Computed values

Compound  Space group  System  Theory  Remark  Result
Ba2PtInO6  Fm-3m  -  DFT-PBEsol  -  density of states within about 0.4 eV of the Fermi energy 0.558 states/eV per atom
YbZn2As2  P-3m1  neutral As-site vacancy (V_As), 30 atoms/cell  HSE03  doubtful  density of states within about 0.4 eV of the Fermi energy 0.271 states/eV per atom
Hf2TaSn2Se10  C2/m  neutral native Sn interstitial (Sn_i), 45 atoms/cell  DFT-PBEsol  doubtful: the cells may differ in a second way, such as a distortion that only some of them made, so their differences needn't come from the stated change  density of states within about 0.4 eV of the Fermi energy 0.242 states/eV per atom
CrB-type MnB  -  -  r2SCAN+rVV10  -  density of states within about 0.4 eV of the Fermi energy 0.349 states/eV per atom; DOS spin polarization near EF 8.14 %; maximum local spin moment 2.216 Bohr magnetons
6R-TaSe2  -  substitutional As impurity at the Ta site (As_Ta) (site 2 of 2), 1-in-8 replacement  LDA+U  -  density of states within about 0.4 eV of the Fermi energy 0.405 states/eV per atom
NbRh2Pd  P4/mmm  -  DFT-PBEsol  -  density of states within about 0.4 eV of the Fermi energy 0.635 states/eV per atom
RuSn2  I4/mcm  Ti substituting for Sn, 1 in 16  optB88-vdW  -  density of states within about 0.4 eV of the Fermi energy 0.634 states/eV per atom
Co6BGe2  P-62m  -  r2SCAN+rVV10  -  density of states within about 0.4 eV of the Fermi energy 0.811 states/eV per atom; DOS spin polarization near EF -71.32 %; maximum local spin moment 1.351 Bohr magnetons
Hf3ZrSb2As2  P3m1  -  HISS  -  density of states within about 0.4 eV of the Fermi energy 0.220 states/eV per atom
La2Pt4PdGa3  C222  -  DFT-PBEsol  -  density of states within about 0.4 eV of the Fermi energy 0.485 states/eV per atom
NiGe  P4/nmm  substitutional Fe impurity at the Ni site (Fe_Ni), 1-in-16 replacement  r2SCAN+rVV10  -  density of states within about 0.4 eV of the Fermi energy 0.276 states/eV per atom
ordered NbW0.5Mo0.5  P4/mmm  -  DFT (r2SCAN)  -  density of states within about 0.4 eV of the Fermi energy 0.655 states/eV per atom
Y2AuCuSi2  P-6m2  neutral Cu vacancy, 24-atom cell  DFT (r2SCAN)  -  density of states within about 0.4 eV of the Fermi energy 0.372 states/eV per atom
Mg7Pt2Au2  Imm2  -  DFT (r2SCAN)  -  density of states within about 0.4 eV of the Fermi energy 0.305 states/eV per atom
TaW3S7Te  P3m1  substitutional Se impurity at the S site (Se_S) (site 3 of 7), 1-in-28 replacement  DFT (LDA)  -  density of states within about 0.4 eV of the Fermi energy 0.215 states/eV per atom
Hf5ZrB3N2  P1  -  DFT-PBEsol  -  density of states within about 0.4 eV of the Fermi energy 0.399 states/eV per atom; mixing enthalpy with respect to C2/m Zr6B3N2 and C2/m Hf6B3N2 0.272 meV/atom
RuIr3Si2  Pmc21  Au substituting for Ir (next to 6 Ir, 2 Ru and 5 Si), 1 in 12  TM  -  density of states within about 0.4 eV of the Fermi energy 0.501 states/eV per atom
Pd8Ga2Ge  Immm  -  DFT (r2SCAN)  -  density of states within about 0.4 eV of the Fermi energy 0.398 states/eV per atom
rutile VO2  -  substitutional S impurity at the O site (S_O), 1-in-16 replacement  r2SCAN+D3(BJ)  -  density of states within about 0.4 eV of the Fermi energy 0.237 states/eV per atom; DOS spin polarization near EF 98.48 %; total magnetization of the cell 8 Bohr magnetons; maximum local spin moment 1.122 Bohr magnetons
LaCoAl6  P4/mmm  Zn substituting for Al (5-fold site), 1 in 24  SCAN+rVV10  -  density of states within about 0.4 eV of the Fermi energy 0.379 states/eV per atom
A15 V3Au  Pm-3n  substitutional Y impurity at the Au site (Y_Au), 1-in-8 replacement  DFT (r2SCAN)  -  density of states within about 0.4 eV of the Fermi energy 1.295 states/eV per atom
Y2BiO2  I4/mmm  -  PBEsol+SOC  -  density of states within about 0.4 eV of the Fermi energy 0.134 states/eV per atom
Nb6WIr  Amm2  -  hybrid DFT (HSE06)  -  density of states within about 0.4 eV of the Fermi energy 0.573 states/eV per atom
MgSc3In2  P-3m1  -  DFT (LDA)  -  density of states within about 0.4 eV of the Fermi energy 0.765 states/eV per atom